Computed values

1. NbCrN2 (Pmm2): DFT (PBEsol) near-Fermi-level density of states (DOS, window half-width ≈ 0.2 eV) 0.452 states/eV per atom, Fermi-surface average of vF 2.721 10⁵ m/s
2. In1 Na1 S2 (R-3m, No. 166), under biaxial strain of +3% in the (0001) plane: PET-MAD-S 1.6 (machine-learned potential) strain-induced change in total energy 14.66 meV atom⁻¹, half-trace of the in-plane stress tensor (compression negative) 3.587 GPa